Computed values

Compound  Space group  System  Functional  Density of states within about 0.2 eV of the Fermi level [states/eV per atom]
orthorhombic IrRuLa4(100)  Cmmm  9.4 Å thick film  GGA-PBEsol  0.866
tetragonal CuW4Ta5(110)  P4/mmm  4.5 Å thick film  r2SCAN+SOC  1.087